In1 N3 Sc2 (C2/m, No. 12), -0.8% (001) biaxial strain; LDA; longest Sc–neighbour distance in the first coordination sphere 2.279 Å; out-of-plane strain normal to (001) 0.567 %
InSc2BN4 (Cm), -0.75% biaxial strain in the (010) plane; PBEsol; longest Sc–neighbour distance in the first coordination sphere 2.296 Å; out-of-plane strain normal to (010) 1.034 %